Formula  Space group  Method  Result
HfLi3AuHg  P3m1  GGA-PBEsol  density of states within about 0.4 eV of the Fermi level 0.536 states/eV per atom; highest zone-centre vibration of the computed cell 366.5 cm⁻¹
HoSb  Fm-3m  GGA-PBEsol  formation energy -0.90 eV/atom